Calculations on substitutional O at a site 4.4 Å below the W(110) surface (O displaced from the lattice site after relaxation) with r2SCAN+rVV10 on rescaled rev-vdW-DF2 geometries (remark: the same calculation in rev-vdW-DF2 missed its lab check on pure metals) yield a substitution energy (O taken from gaseous H2O minus H2, W returned to solid W) of 3.42 eV.